We ran DFT (r2SCAN) on K2Y2Sb2S9 (Pba2, no. 32) and found that its distance between nearest sulfur atoms is 2.12 angstrom, its NN Sb–S separation is 2.48 angstrom, its NN Y–S separation is 2.76 angstrom and its NN K–S separation is 3.20 angstrom. We ran r2SCAN+rVV10 on RbTlPbBr6 (P312, no. 149) and found that its NN Tl–Br separation is 2.77 angstrom, its NN Pb–Br separation is 3.02 angstrom and its NN Rb–Br separation is 3.38 angstrom. When ZrV2P (Cmcm, no. 63) is calculated with DFT (r2SCAN), the NN V–P separation is 2.39 angstrom and the NN Zr–P separation is 2.68 angstrom. When Gd2NiPtO6 (P21/c, no. 14) is calculated with r2SCAN+U, the NN Pt–O separation is 2.02 angstrom, the NN Ni–O separation is 2.03 angstrom and the NN Gd–O separation is 2.27 angstrom. When Ba3Pd2Au2Ge4 (Immm) is calculated with DFT (r2SCAN), the distance between nearest germanium atoms is 2.51 angstrom, the NN Pd–Ge separation is 2.55 angstrom, the NN Au–Ge separation is 2.64 angstrom, the NN Ba–Pd separation is 3.40 angstrom and the NN Ba–Au separation is 3.49 angstrom. When Rh4Sn3P (Pm, no. 6) is calculated with DFT (r2SCAN), the NN Rh–P separation is 2.32 angstrom and the NN Rh–Sn separation is 2.56 angstrom. When monoclinic Rb2KInF6 is calculated with DFT (r2SCAN), the NN In–F separation is 2.08 angstrom, the NN K–F separation is 2.56 angstrom and the NN Rb–F separation is 2.82 angstrom. When NdMgCu4 (F-43m) is calculated with DFT (r2SCAN), the distance between nearest copper atoms is 2.53 angstrom, the NN Mg–Cu separation is 3.01 angstrom and the NN Nd–Cu separation is 3.02 angstrom. We ran DFT (r2SCAN) on L12 Ti3Al (Pm-3m) and found that its NN Ti–Al separation is 2.86 angstrom and its distance between nearest titanium atoms is 2.86 angstrom. We ran DFT (r2SCAN) on YCuSc4S8 (R3m, no. 160) and found that its NN Cu–S separation is 2.36 angstrom, its NN Sc–S separation is 2.44 angstrom and its NN Y–S separation is 2.68 angstrom. We ran r2SCAN+rVV10 on K2SrPaSe4 (P2/m, no. 10) and found that its NN Pa–Se separation is 2.84 angstrom, its NN Sr–Se separation is 3.07 angstrom and its NN K–Se separation is 3.23 angstrom. When Sc2MgZr (P4/mmm) is calculated with DFT (r2SCAN), the NN Sc–Zr separation is 3.18 angstrom and the NN Sc–Mg separation is 3.23 angstrom. We ran r2SCAN+rVV10 on NaSCN·2H2O (P-1) and found that its NN O–H separation is 0.97 angstrom, its NN C–N separation is 1.18 angstrom, its NN C–S separation is 1.63 angstrom and its NN Na–O separation is 2.36 angstrom. We ran r2SCAN+U on SrNiF4 (Cmc21, no. 36) and found that its NN Ni–F separation is 1.97 angstrom and its NN Sr–F separation is 2.46 angstrom. We ran DFT (r2SCAN) on HfPd6Ag (P4/mmm, no. 123) and found that its NN Hf–Pd separation is 2.78 angstrom, its distance between nearest palladium atoms is 2.78 angstrom and its NN Pd–Ag separation is 2.81 angstrom. We ran DFT (r2SCAN) on La2MgCu4Al3 (P-4m2, no. 115) and found that its NN Cu–Al separation is 2.43 angstrom, its NN Mg–Cu separation is 2.56 angstrom and its NN La–Cu separation is 3.20 angstrom. We ran DFT (r2SCAN) on SrScIn (P63/mmc, no. 194) and found that its NN Sc–In separation is 3.05 angstrom and its NN Sr–Sc separation is 3.57 angstrom. When C22H30NiS4 (P-1, no. 2) is calculated with r2SCAN+rVV10, the NN C–H separation is 1.08 angstrom, the distance between nearest carbon atoms is 1.39 angstrom, the NN C–S separation is 1.82 angstrom and the NN Ni–S separation is 2.15 angstrom. When LaRhPtGe2 (P4/nmm, no. 129) is calculated with DFT (r2SCAN), the NN Rh–Ge separation is 2.50 angstrom, the NN Pt–Ge separation is 2.53 angstrom and the NN La–Pt separation is 3.28 angstrom. When NaPbCu2Cl6 (P1, no. 1) is calculated with r2SCAN+rVV10, the NN Cu–Cl separation is 2.31 angstrom, the NN Na–Cl separation is 2.79 angstrom and the NN Pb–Cl separation is 2.89 angstrom. We ran DFT (r2SCAN) on TiAuGa (F-43m, no. 216) and found that its NN Au–Ga separation is 2.62 angstrom and its NN Ti–Au separation is 2.62 angstrom. When ZrTi2Fe (P4/mmm, no. 123) is calculated with DFT (r2SCAN), the NN Ti–Fe separation is 2.59 angstrom and the NN Zr–Ti separation is 3.06 angstrom. We ran r2SCAN+rVV10 on K2BaZn2Se4 (C2/m, no. 12) and found that its NN Zn–Se separation is 2.39 angstrom, its NN Ba–Se separation is 3.20 angstrom and its NN K–Se separation is 3.37 angstrom. When LaPtO3 (P21/m) is calculated with DFT (r2SCAN), the NN Pt–O separation is 1.96 angstrom and the NN La–O separation is 2.41 angstrom.